## V_O + H near the interface of a-SiO2 on a-InGaZnO4, 5.6 Å into the amorphous SiO2 from interface 2
r2SCAN meta-GGA results
remark: one site in one model; not checked against measurements
energy gain on capture of a free H atom (positive if bound) without change of the charge state +1: 3.97 eV
energy gain on capture of a free H atom (positive if bound) without change of the charge state 0: 1.04 eV
energy required to remove the H atom to a free atom, with the Fermi level at the CBM of amorphous InGaZnO4: 2.38 eV

## Al(CH3CH(CH2)CH3)2(acac) adsorbed on Al/Cu-terminated η2-CuAl(001) (axes b < c < a), acac: acetylacetonate
detailed balance with unit sticking on rev-vdW-DF2 results
remark: this method missed its lab check on binding energies
lg(k_des/s⁻¹) at T = 200 °C: -4.9
lg(k_des/s⁻¹) at T = 300 °C: -0.4
lg(k_des/s⁻¹) at T = 400 °C: 2.7

## initially clean Mo(110) with 7.2 Br atoms added per nm², recoil ejection of MoBr2 from the surface, kick along the outward normal to the group MoBr2 as a whole with ligands that it shared with its neighbours, which has 10 Mo-Mo and 4 Br-Mo bonds to the surface and whose Mo lies 2.08 Å below the highest atom, 0.84 nm² cell at 0 K, one trajectory after a recoil of 9.642 eV
r2SCAN molecular dynamics results
attractive force drawing MoBr2 back to the surface after 244.53 fs: 0.54 eV/Å
attractive force drawing MoBr2 back to the surface after 328.53 fs: 0.19 eV/Å

## Al2O3/Si(001) stack, O atom (bonded to 1 Si at 1.58 Å and 1 Al at 1.77 Å with an angle of 148°; 3.0 Å from the defect's centre; 0.2 Å into the amorphous Al2O3 from the interface) at a Si dangling bond (backed by two Si and one O) with P in place of the Si (charge -2; 0.5 Å into the Si from the interface) in a stack
PBEsol ΔSCF on HSE06 geometries results
remark: atoms' shifts narrowly missed their lab check; one small model of the interface; includes a wider rearrangement of the stack; the defect has rebonded away from its first site
O 1s core-level shift relative to the same atom in the defect-free structure: -1.82 eV
contribution of initial-state effects to the oxygen 1s XPS shift compared with the same atom without the defect: -1.91 eV
contribution of final-state screening to the oxygen 1s XPS shift compared with the same atom without the defect: 0.09 eV

## zincblende BP (space group No. 216), Pt interstitial (Pt_i), in the growth that favours it most, with chemical potentials relative to the elements of -0.97 eV for Pt
r2SCAN with HSE06 band edges results
remark: a lower state may be missing; not checked against measurements
E_f(q = +1, EF = E_VBM): 7.11 eV
E_f(q = 0, EF = E_VBM): 7.64 eV
formation energy ΔEf with the Fermi level at the center of the bandgap: 7.64 eV

## adsorbed cyclo-CH(CH2CH3)CH2CH2CH2CH2 on the (100) surface of rhodium
rev-vdW-DF2 results
remark: this method missed its lab check on binding energies
harmonic-oscillator adsorption free energy at 10 Pa, 200 °C: 0.30 eV
harmonic-oscillator adsorption free energy at 10 Pa, 300 °C: 0.56 eV
harmonic-oscillator adsorption free energy at 10 Pa, 400 °C: 0.81 eV

## Re on Ta's site in amorphous Ni50Ta50, mean over sites
r2SCAN meta-GGA results
remark: not checked against measurements; a learned potential made the glass; only 2 sites gave a value; sites were chosen for an easy hop of the host's atom
E_bind to an adjacent Ta vacancy (> 0 for attraction): -0.57 eV
hopping barrier to a neighbouring vacant Ta site: 0.85 eV

## clean GaAs(001)-c(4×4)α, reaction In(CH3)3(g) → In(CH3)2* + CH3* (dissociative adsorption; In(CH3)2 goes to the As atom and CH3 to the Ga atom) at the two atoms of one dimer (bare Ga and bare As), the dimer is the middle one of its block, 1.28 nm² cell
r2SCAN+rVV10 results
zero-point correction to E_ads before reaction: 0.02 eV